Calculated properties

initially bare Si(111), with adatoms and rest atoms (2×2), after adsorbing 10.4 Br per nm², 1.53 nm² cell | r²SCAN+rVV10 (remark: a rebuilt layer, which a real surface needn't reach) | mean Bader charge before the modification (lifted surface Si bonded to 1 Br of the added atoms): 0.13 e | mean Bader charge after the modification (lifted surface Si bonded to 1 Br of the added atoms): 0.76 e | mean length of the intact back bonds to Si before the modification (lifted surface Si bonded to 1 Br of the added atoms): 2.470 Å | mean length of the intact back bonds to Si after the modification (lifted surface Si bonded to 1 Br of the added atoms): 2.498 Å